Calculated properties

Q: What does DFT (r2SCAN) give for NaSc2PaS6 in R3?
A: The distance to the convex hull is 52 meV atom⁻¹, the cohesive energy (E_coh) is 5.25 eV atom⁻¹, the density is 3.84 g/cm3 and the ΔEf with SOC is -1.930 eV atom⁻¹.